Computed values

When Co1 F1 Li8 O5 [P1] is calculated with HSE06, the computed bandgap energy is 3.39 eV.
We ran r2SCAN on yttrium iridium boride (Y2Ir7B3) [P6/mmm] and found that its interband imaginary permittivity ε″ at 0.5 eV is 56, its interband imaginary permittivity ε″ at 0.75 eV is 47, its interband imaginary permittivity ε″ at 1 eV is 40, its interband imaginary permittivity ε″ at 1.25 eV is 34, its interband imaginary permittivity ε″ at 1.5 eV is 27 and its interband imaginary permittivity ε″ at 2 eV is 24.
We ran r²SCAN+rVV10 on K2NbBr4F2 [C2/m] and found that its conduction-band effective mass is 12.00 mₑ.
We ran r2SCAN on silver bismuth oxide (AgBi3O6) [P2/m] and found that its elastic stiffness constant C11 is 108 GPa, its elastic stiffness constant C12 is 71.8 GPa, its elastic stiffness constant C13 is 59.2 GPa, its elastic stiffness constant C22 is 235 GPa, its elastic stiffness constant C23 is 50.8 GPa and its elastic stiffness constant C33 is 146 GPa.
When intermetallic Y3FeCo8 [R-3m] is calculated with r2SCAN, the mass density is 7.45 g cm⁻³.
We ran r2SCAN on intermetallic TiTaCrCo [F-43m] and found that its interband imaginary permittivity ε″ at 3 eV is 23 and its interband imaginary permittivity ε″ at 5 eV is 15.
We ran r2SCAN on As2 Cu2 O4 Se2 Y1 [C2/m] and found that its yttrium 4d density of states at the Fermi energy per eV per yttrium atom is 0.005, its copper 3d density of states at the Fermi energy per eV per copper atom is 0.46, its arsenic 4s density of states at the Fermi energy per eV per arsenic atom is 0.014, its arsenic 4p density of states at the Fermi energy per eV per arsenic atom is 0.042, its oxygen 2p density of states at the Fermi energy per eV per oxygen atom is 0.017 and its selenium 4p density of states at the Fermi energy per eV per selenium atom is 0.68.
When intermetallic SmAuIn [P-62m] is calculated with r2SCAN, the elastic stiffness constant C11 is 143 GPa, the elastic stiffness constant C12 is 49.1 GPa, the elastic stiffness constant C13 is 80.8 GPa, the elastic stiffness constant C33 is 105 GPa and the elastic stiffness constant C44 is 54.8 GPa.